Computed values

We ran r²SCAN on ordered Sc4Se0.5S2.5 (#71) and found that its density is 3.628 g/cm³, its mean distance to the nearest neighbour is 2.574 Å, its lattice constant a is 7.275 Å, its lattice constant b is 7.331 Å, its lattice constant c is 10.28 Å and its mean distance from S to its 6 nearest neighbours is 2.576 Å.